Calculated properties

- SrMg₂InSi in I4mm: r2SCAN meta-GGA (remark: metallic, and in good metals electrons carry most of the heat) B/G ratio 1.29, speed of longitudinal sound waves 5.10 km s⁻¹, sound velocity vT (shear mode) 3.15 km s⁻¹, average sound velocity 3.47 km s⁻¹, Debye characteristic temperature 353 K, minimum lattice thermal conductivity κ_min 0.74 W/(m·K)
- Sr₃MgAl in Cmcm: r2SCAN meta-GGA (remark: metallic, and in good metals electrons carry most of the heat) B/G ratio 1.44, speed of longitudinal sound waves 3.77 km s⁻¹, sound velocity vT (shear mode) 2.26 km s⁻¹, average sound velocity 2.50 km s⁻¹, Debye characteristic temperature 222 K, minimum lattice thermal conductivity κ_min 0.41 W/(m·K)
- Hf₃ZrNb₈ in R3m: r2SCAN meta-GGA (remark: metallic, and in good metals electrons carry most of the heat) B/G ratio 5.67, speed of longitudinal sound waves 4.37 km s⁻¹, sound velocity vT (shear mode) 1.65 km s⁻¹, average sound velocity 1.87 km s⁻¹, Debye characteristic temperature 206 K, minimum lattice thermal conductivity κ_min 0.58 W/(m·K)
- Eu₂AgSi₃ in Fddd: r2SCAN meta-GGA (remark: metallic, and in good metals electrons carry most of the heat) B/G ratio 1.36, speed of longitudinal sound waves 4.64 km s⁻¹, sound velocity vT (shear mode) 2.83 km s⁻¹, average sound velocity 3.12 km s⁻¹, Debye characteristic temperature 331 K, minimum lattice thermal conductivity κ_min 0.72 W/(m·K)
- CaRh₃Si₂ in Imma: r2SCAN meta-GGA (remark: metallic, and in good metals electrons carry most of the heat) B/G ratio 1.86, speed of longitudinal sound waves 6.34 km s⁻¹, sound velocity vT (shear mode) 3.55 km s⁻¹, average sound velocity 3.95 km s⁻¹, Debye characteristic temperature 468 K, minimum lattice thermal conductivity κ_min 1.2 W/(m·K)
- LiFeP in P4/nmm: r2SCAN meta-GGA B/G ratio 1.17, speed of longitudinal sound waves 5.46 km s⁻¹, sound velocity vT (shear mode) 3.45 km s⁻¹, average sound velocity 3.80 km s⁻¹, Debye characteristic temperature 469 K, minimum lattice thermal conductivity κ_min 1.2 W/(m·K)
- cubic Laves phase NbBe₂: r2SCAN meta-GGA (remark: metallic, and in good metals electrons carry most of the heat) B/G ratio 1.45, speed of longitudinal sound waves 7.60 km s⁻¹, sound velocity vT (shear mode) 4.55 km s⁻¹, average sound velocity 5.04 km s⁻¹, Debye characteristic temperature 662 K, minimum lattice thermal conductivity κ_min 1.8 W/(m·K)
- La2NiIr4Si3 in P-4m2: r2SCAN meta-GGA (remark: metallic, and in good metals electrons carry most of the heat) B/G ratio 2.71, speed of longitudinal sound waves 4.82 km s⁻¹, sound velocity vT (shear mode) 2.40 km s⁻¹, average sound velocity 2.69 km s⁻¹, Debye characteristic temperature 308 K, minimum lattice thermal conductivity κ_min 0.79 W/(m·K)